tetragonal InGa₂AlP₄ (P4̄m2), +1.5% uniaxial strain along [001]
functional: PET-OMat-S (machine-learned potential)
volume: 22 Å³/atom

Ba2ZrTiO6 (P4mm), -1.5% biaxial strain in the (110) plane
functional: rigid-ion Morse (force field)
volume: 14 Å³/atom

LiFeC2O6 (R32), -1.5% uniaxial strain along [0001]
functional: PET-OMat-S (machine-learned potential)
volume: 10 Å³/atom

monoclinic Al₃B₃N₅P (Cm)
functional: PET-MAD-S 1.6 (machine-learned potential)
volume: 10 Å³/atom

hexagonal WNBr (P6̄m2)
functional: rVV10
volume: 15 Å³/atom

trigonal ordered W₀.₃₇₅Mo₀.₆₂₅N (P3m1), +2% biaxial strain in the (0001) plane
functional: PET-OMat-S (machine-learned potential)
volume: 10 Å³/atom

trigonal Co₂AuCu₃Sn₆ (P312)
functional: MACE-MPA-0 (machine-learned potential)
volume: 19 Å³/atom

monoclinic Sb₂SSeI₂ (P2₁/m), -0.8% uniaxial strain along [001]
functional: PET-MAD-S 1.6+D3(BJ) (machine-learned potential)
volume: 31 Å³/atom

tetragonal BaSrZr₂O₆ (P4/mmm), at 1.5 GPa
functional: rSCAN
volume: 14 Å³/atom

hexagonal W₆CdSiSe₆ (P6̄)
functional: DFT-PBE
volume: 20 Å³/atom

monoclinic VTa₂NbO₈ (Pm)
functional: PET-OMat-S (machine-learned potential)
volume: 12 Å³/atom

orthorhombic Ga₂B₂N₃As (Pmm2), at 1 GPa
functional: r2SCAN+rVV10
volume: 14 Å³/atom